At the MACE-MPA-0 (machine-learned potential) level, CoPd4Al5 [P4/mmm] shows a formation energy from the elements of -0.81 eV per atom.
According to HSE06, Cd8SeTe7 [Pmm2] has a strong-absorption onset (α = 10 μm⁻¹) of 2.801 eV, a reflectance at 589 nm of 24.05 % and an extinction coefficient κ (λ = 589 nm) of 0.268.
At the rev-vdW-DF2 level, the neutral S self-interstitial (Sᵢ) in ordered WS₀.₂₅Te₁.₇₅ [Cm] (24-atom cell, μ_i = μ_i(pure element)) (remark: doubtful: it includes the strain energy of another functional's geometry) shows an E_f of 1.29 eV.
According to PBEsol, Cu incorporated on the Mg sublattice (Cu_Mg) in Ga₅Mg₂ [I4/mmm] (on 1 of 12 sublattice sites) has a ΔE_sub of 0.85 eV.
At the PBEsol level, a thin film exposing the (110) face of AgTe₂Zn (thickness ≈ 9 Å) shows a WF of 5.32 eV.
At the PBEsol level, the (10-10) surface of Ru3PtGa4 [R-3m] (4.9 Å film) shows a surface energy γ of 2.19 J/m2.
At the HSE06 level, AsCd₃I₃ [Pm] shows a calculated largest energy gap near the Fermi level of 1.789 eV and a calculated ε(lowest unoccupied) − ε(highest occupied) of 1.789 eV.
At the r2SCAN level, Ir incorporated on the Co sublattice (Ir_Co) in AgAl₄Co₂Ni [C2/m] (on 1 of 8 sublattice sites) shows a density of electronic states g(E) within roughly 0.4 eV on either side of the Fermi level of 0.431 states/eV per atom.
At the HSE03 level, CuHf₆Zn₅(001) surface [Immm] (13.8 Å thin film) shows a calculated electronic band gap of 0.00 eV.
In the lab, V2O5 (phase not stated) shows an optical gap of 2.2 eV (undoped). According to rVV10, β-vanadia has a calculated largest energy gap near the Fermi level of 1.446 eV and a calculated ε(lowest unoccupied) − ε(highest occupied) of 1.446 eV.
At the r2SCAN+rVV10 level, AlCaGa₂Mg(100) surface [I4̄m2] (6.4 Å thin film) shows a surface energy γ of 1.22 J/m2.
According to HSE06, a neutral Nb vacancy defect (Vac_Nb) (site 2 of 2) in Nb₆O [C2/m] (28-atom host supercell, Nb-rich regime) (remark: doubtful: it includes the strain energy of another functional's geometry) has an E_f of 3.54 eV.